DFT results

* tetragonal MnBeZn2S4 (manganese beryllium zinc sulfide) (I-42m): DFT (PBEsol) largest atomic spin magnetic moment 4.074 Bohr magnetons, optical transition energy (median) 6.037 eV
* NiCN2 (Cmcm): DFT (PBEsol) largest atomic spin magnetic moment 0.995 Bohr magnetons